Ir<sub>3</sub>AuSn<sub>4</sub> (#14) by DFT-r2SCAN → energy of formation -0.23 eV per atom
VW<sub>4</sub>Ge<sub>2</sub>Si (#140) by DFT-r2SCAN → energy of formation -0.08 eV per atom
KNb<sub>5</sub>O<sub>8</sub> (#83) by DFT-r2SCAN → energy of formation -2.56 eV per atom
Cr<sub>8</sub>V<sub>3</sub>O<sub>18</sub> (#1) by DFT-HSE06 → energy of formation -2.39 eV per atom
Ba<sub>3</sub>Sc<sub>10</sub>Ru<sub>8</sub> (#123) by DFT-r2SCAN → energy of formation -0.43 eV per atom
Ho<sub>5</sub>Tm<sub>3</sub>Ir<sub>2</sub>Ga<sub>2</sub> (#216) by DFT-r2SCAN → energy of formation -0.68 eV per atom
CsCu<sub>6</sub>P<sub>2</sub> (#123) by DFT-r2SCAN → energy of formation -0.19 eV per atom
Nd<sub>14</sub>O<sub>20</sub>Se (#147) by r²SCAN+U → energy of formation -3.60 eV per atom